{"compound": "BaVO3", "space_group": "Pm-3m", "method": "PBEsol+DMFT", "largest screened d-shell local moment in the paramagnetic phase [μ_B]": 0.470, "largest unscreened (instantaneous) d-shell local moment [μ_B]": 1.596, "quasiparticle mass enhancement 1/Z": 1.700}
{"compound": "tetragonal In2CoNi9", "space_group": "P4/mmm", "method": "PBEsol+DMFT", "largest screened d-shell local moment in the paramagnetic phase [μ_B]": 1.398, "largest unscreened (instantaneous) d-shell local moment [μ_B]": 1.802, "quasiparticle mass enhancement 1/Z": 2.572}
{"compound": "hexagonal Sr2NiCuAs2", "space_group": "P-6m2", "method": "PBEsol+DMFT", "largest screened d-shell local moment in the paramagnetic phase [μ_B]": 0.185, "largest unscreened (instantaneous) d-shell local moment [μ_B]": 0.944, "quasiparticle mass enhancement 1/Z": 1.468}
{"compound": "Heusler MnCo2Sn", "system": "+0.5% biaxial strain in the (111) plane", "method": "PBEsol+DMFT", "largest screened d-shell local moment in the paramagnetic phase [μ_B]": 3.527, "largest unscreened (instantaneous) d-shell local moment [μ_B]": 3.681}
{"compound": "tetragonal Hf5Os4Co", "space_group": "P4/mmm", "method": "PBEsol+DMFT", "largest screened d-shell local moment in the paramagnetic phase [μ_B]": 0.451, "largest unscreened (instantaneous) d-shell local moment [μ_B]": 1.497, "quasiparticle mass enhancement 1/Z": 1.318}
{"compound": "monoclinic Hf2Nb2B3", "space_group": "C2/m", "method": "PBEsol+DMFT", "largest screened d-shell local moment in the paramagnetic phase [μ_B]": 0.054, "largest unscreened (instantaneous) d-shell local moment [μ_B]": 1.675, "quasiparticle mass enhancement 1/Z": 1.046}
{"compound": "DyNi2Pb", "space_group": "Fm-3m", "method": "PBEsol+DMFT", "largest screened d-shell local moment in the paramagnetic phase [μ_B]": 0.108, "largest unscreened (instantaneous) d-shell local moment [μ_B]": 0.969, "quasiparticle mass enhancement 1/Z": 1.361}
{"compound": "monoclinic Fe2TeSeS2", "space_group": "Pm", "method": "PBEsol+DMFT", "largest screened d-shell local moment in the paramagnetic phase [μ_B]": 0.189, "largest unscreened (instantaneous) d-shell local moment [μ_B]": 1.619, "quasiparticle mass enhancement 1/Z": 1.239}